At the hybrid DFT (HSE06) level, a neutral Te-on-Ta antisite in K3TaSeTe3 (R3m) (32-atom cell) shows a computed largest gap near EF of 0.985 eV, a net spin magnetization integrated over the cell of 1 μB and a maximum atom-resolved spin moment of 0.189 μB.
According to SOGGA11, neutral Nb_Mo (site 1 of 3) in NbMo11Al4 (I-42m) (32-site supercell) has a mean density of states in a window of roughly ±0.4 eV centred on EF of 0.439 states/eV per atom.
According to rVV10, neutral Se_Mo (site 1 of 3) in ordered W0.25Mo0.75SSe (Pmm2) (24-site supercell) has a computed largest gap near EF of 0.290 eV and a computed gap between the highest occupied and lowest unoccupied levels of 0.000 eV.
At the r2SCAN+SOC level, Tl_In in Mg4Ag3In (P4/mmm) (1 of 4 replaced) (remark: doubtful: it includes the strain energy of another functional's geometry) shows a ΔE_sub of 0.2 eV.
According to Hartree-Fock, Pd_Ta in LaTaO4 (Cmc2_1) (doped with 25% palladium) (remark: doubtful: the cells may be in different spin or electronic states, so their differences needn't come from the stated change) has a maximum atom-resolved spin moment of 1.008 μB.
According to DFT (r2SCAN), a (11-20)-oriented surface of YSiO (R-3m) (9.4 Å slab) has a surface energy per unit area of 1.5 J/m^2.
According to AM05, L12 CrPt3 has a magnetic moment per atom of 0.7 μB/atom. As measured, CrPt3 (Pm-3m) has a saturation moment per atom of 0.545 μB (Cu3Au type, 0 K, ordered state).
At the optB88-vdW level, a neutral O interstitial in NaBaGaF6 (P312) (27-atom cell, from the pure elements) (remark: doubtful: it includes the strain energy of another functional's geometry) shows an E_f of 1.9 eV.
At the hybrid DFT (HSE06) level, K_Ba in BaTa4O6 (P4/mmm) (1 of 4 replaced) (remark: doubtful: it includes the strain energy of another functional's geometry) shows a ΔE_sub of 1.4 eV.
At the DFT (r2SCAN) level, Tl substituting for Al in Pt4Pd3Al (C2/m) (1 in 4) shows a cell length a of 5.565 Å, a b-axis lattice constant of 5.564 Å, a c-axis lattice parameter of 8.280 Å, a ⟨d⟩ from the doped site to its 12 NNs of 2.815 Å and an atomic volume change ΔΩ/Ω0 of 1.786 %.
At the SCAN+rVV10 level, SrPb4Se5 (Immm) (remark: doubtful: it includes the strain energy of another functional's geometry) shows a ΔHf of -0.9 eV atom⁻¹.
At the DFT (r2SCAN) level, the (11-20) surface of ZrNb3C3 (R3m) (7.9 Å film) shows a work function of 3.4 eV.